First-principles data

## ordered CdS₀.₈₇₅Se₀.₁₂₅ (Pmm2), neutral native Cd interstitial, periodic cell with 32 atoms
CAM-B3LYP results
calculated gap between filled and empty levels: 2.392 eV

## ordered In₀.₅Ga₀.₂₅Al₀.₂₅As (P3m1), substitutional Mg on the In site (site 1 of 2), on 1 of 8 sublattice sites
BEEF-vdW results
calculated gap between filled and empty levels: 0.000 eV